Simulation summary

| Crystal | Space group | System | Method | Remark | Result |
|---|---|---|---|---|---|
| the reaction SiHCl2* → SiCl2* + H* on Si-terminated hexagonal MoSi2(10-11) | - | - | rev-vdW-DF2 | the saddle is mainly another motion than the bond's breaking | TS Si···H distance (bond cleavage) 1.53 Å; ν_imag of the transition state (magnitude, slab frozen) 17 cm^-1; q_ads(TS), net Bader charge -0.33 e; ZPE correction to the forward barrier -0.01 eV |
| clean distorted cubic TaN(100) surface with an adsorbed Ru_4 cluster | - | lowest-energy geometry found, no chemical reaction with the support | r²SCAN+rVV10 | this method missed its lab check; the program warned about an electronic state; the slab's magnetism may be an artefact; a soft, vacancy-free slab, unlike the real crystal | excess energy per atom relative to the bulk metal 1.65 eV; per-atom atomization energy of the supported cluster, to free atoms and the bare surface 5.02 eV |
| Σ33 [1-10](554) symmetric tilt CSL boundary in BCC Ta | - | - | DFT-PBEsol | the same calculation in r2SCAN missed its lab check | interfacial energy of the grain boundary 1.530 J/m2 |
| GaN (gallium mononitride) | - | N on the Ga site (NGa), net magnetization 0 μB (q = +2), 1 μB (q = +1), metastable geometry for q = +1 | hybrid DFT (HSE06) | such barriers missed their lab check, and real ones can be far lower | classical thermal barrier for electron capture from the 1D configuration-coordinate model, starting charge state +2 0.69 eV; non-radiative electron-capture barrier by Marcus theory, starting from charge state +2 0.51 eV; ΔEb for hole capture, q = +1 (classical, from potential energy curves along the configuration coordinate) 0.03 eV; Marcus activation energy for hole capture by the defect in charge state +1 0.01 eV |
| pair of neutral Ga and Ta atoms in vacuum | - | lowest state found, E(AB) − E(A) − E(B) | scalar-relativistic PBE0 | not checked against measurements; lacks spin-orbit coupling, which matters here | two-body interaction energy at 1 Å separation 168.0 eV; two-body interaction energy at 1.1 Å separation 106.1 eV; two-body interaction energy at 1.2 Å separation 67.81 eV; two-body interaction energy at 1.3 Å separation 43.84 eV; two-body interaction energy at 1.4 Å separation 28.27 eV; two-body interaction energy at 1.5 Å separation 18.19 eV |
| methylated a-SiO2 slab modeling SiOCH, bearing 2.8 Si-CH3 groups and 1.4 OH groups per nm² | - | ethanethiol adsorbed, 1.45 nm² supercell, gas pressure 10 Pa | transition-state theory on rev-vdW-DF2//r²SCAN+rVV10 | not checked against measurements; one patch of a glass that a learned potential made; the slab may have a lower form | log10 θeq of the intact molecule at 250 °C, neglecting reactions -6.8 |
| gas-phase reaction ScCp3 + HF → ScCp2F + CpH | - | - | transition-state theory on CCSD(T)//PBE0-D3(BJ) | not checked against measurements; the reactants first form a complex; the barrier from the reactants' complex may be much higher | log10 of the reaction frequency per molecule (s⁻¹) in 100 Pa of co-reactant at 400 °C 6.5 |
| the aqueous cleavage of the Ge-H bond of GeH2(GeH3)-H (a cluster model of germanium) by water | - | 3 further explicit waters, in pure water, direct path with no adduct | r²SCAN-D4/SMD//B3LYP-D4 | this method missed its lab check | Gibbs free energy of association of the separated reactants into the reactant complex at 25 °C 21.3 kJ mol⁻¹; Gibbs energy of the activated complex minus that of the isolated reactants at 25 °C (Ge–O formation and Ge–H rupture with 4-fold hydrogen transfer) 167.7 kJ mol⁻¹; ΔG of the product complex vs. separated reactants (25 °C) 16.8 kJ mol⁻¹ |
| one N atom on free-standing pristine monolayer 1H-MoS2 | - | at the transition state for passing through | RPBE-D3(0) on r²SCAN+rVV10 geometries | bonds of the sheet break open | total spin magnetic moment 1 Bohr magnetons |
| HF adsorbate on a clean RuAl(110) substrate | - | non-dissociative adsorption, θ = 1.00 nm⁻² | r²SCAN+rVV10 | this method missed its lab check; at best metastable, as a reacted form is lower in r2SCAN+rVV10 | adsorbate binding energy Eb (more negative = stronger binding) -0.35 eV |
| monoclinic ZrO2 | P21/c | F on O's site next to a vacancy of O, charge 0, spin 1/2, on the O site with 4 Zr at a mean 2.21 Å and the O site with 3 Zr at a mean 2.09 Å, about C1 symmetry, nucleus: O with 4 Zr at 2.13 to 2.31 Å, 3.95 Å from the atom with the most spin | hybrid DFT (HSE06) | - | isotropic part of the ¹⁷O hyperfine tensor -3.37 MHz; A_dip(¹⁷O) (A∥ = A_iso + 2A_dip) -2.95 MHz; quadrupolar coupling constant χ of oxygen-17 -1.26 MHz; EFG asymmetry parameter η 0.13; N↑ − N↓ in the atom's Voronoi cell 0.037 electrons; p-orbital spin population in the atom's PAW sphere 0.009 electrons |
| tetragonal (P42/nmc) Hf0.5Zr0.5O2 with Zn on 3.12% of the cation sites and compensating vacancies on 1.56% of the O sites | - | clamped to the polar phase's (001) plane at +2% biaxial strain, in its own lowest orientation, one quasi-random Zr16Hf15ZnO63 cell | DFT (r2SCAN) | not checked against measurements; the tetragonal cell is distorted, and is tetragonal only on average | min(apc, bpc, cpc) 5.077 Å; pseudocubic lattice parameter bpc, with apc ≤ bpc ≤ cpc 5.150 Å; longest pseudocubic lattice constant 5.366 Å |
| unsupported (001) nanosheet comprising 8 cationic layers of orthorhombic Pca21-Hf0.5Zr0.5O2 | - | polar c axis, alternating Hf/Zr layers, bare surfaces named for the polarization before relaxation | r²SCAN+rVV10 | not checked against measurements; the film left that phase as it relaxed, and what it became depends on the search | d_7,8 (cation layers numbered from the P+ surface) 2.741 Å |
| the reaction Mo((CH3)3CN)2(N(CH3)2)2* → Mo((CH3)3CN)2(CH3NCH2)(N(CH3)2)* + H* on Mo(110) precovered with 1.1 (CH3)3CN per nm² | - | 1.75 nm² cell | rev-vdW-DF2 | - | TS C···H distance (bond cleavage) 1.59 Å; ν_imag of the transition state (magnitude, slab frozen) 930 cm^-1; q_ads(TS), net Bader charge -1.85 e; ZPE correction to the forward barrier -0.14 eV |
| corundum (aluminum(III) oxide) | - | Cl interstitial (Cl_{i}), lowest-energy state along the hop path | hybrid DFT (HSE06) | a rival form or path lies close; not checked against measurements | minimum eigenvalue of the elastic dipole tensor P(q = +1), electron chemical potential at the VBM (positive for a defect that expands the host) 22.4 eV; second-largest principal value of the elastic dipole tensor Pij at q = +1 with the Fermi level at the valence band edge (positive sign for expansion) 37.7 eV; largest principal value of the elastic dipole tensor in charge state +1 with the Fermi level at the VBM (positive for lattice expansion) 42.9 eV |
| reaction NH3* + F* → NH2* + HF* on Al-terminated γ-TiAl(110) | - | - | harmonic transition-state theory on optB88-vdW//rev-vdW-DF2 | the same calculation in rev-vdW-DF2 missed its lab check on barriers; a lower minimum lies just before the saddle | log10 k_fwd (s⁻¹ per site, unit coverages) at 200 °C -3.4; log10 k_fwd (s⁻¹ per site, unit coverages) at 300 °C -0.6; log10 k_fwd (s⁻¹ per site, unit coverages) at 400 °C 1.4 |